Calculated properties

1. a Si dangling bond (backed by three Si) near the interface of Al2O3 on Si(001), 0.9 Å into the Si from interface 1, the upper (001) face of Si against Al2O3, total charge -1, reaction: Si-H + H in a bond of the channel → bare Si + H2: HSE (remark: one path at one site in one model; the bonds that change differ from those named; this method missed its lab check) energy of the initial state relative to the neutral dangling bond alone, H2 in the gas and an electron at the conduction edge of Si -0.83 eV, energy of the transition state relative to the neutral dangling bond alone, H2 in the gas and an electron at the conduction edge of Si 1.23 eV
2. Si DB backed by three Si atoms near the Si(001)/SiO<sub>2</sub> interface, 0.7 Å into the Si from interface 2, total charge -1, reaction: Si-H + H in a bond of the channel → bare Si + H2: r²SCAN (remark: one path at one site in one model; the bonds that change differ from those named; the same calculation in HSE06 missed its lab check) energy of the initial state relative to the neutral dangling bond alone, H2 in the gas and an electron at the conduction edge of Si 0.00 eV, energy of the transition state relative to the neutral dangling bond alone, H2 in the gas and an electron at the conduction edge of Si 0.78 eV, energy of the final state relative to the neutral dangling bond alone, H2 in the gas and an electron at the conduction edge of Si -0.18 eV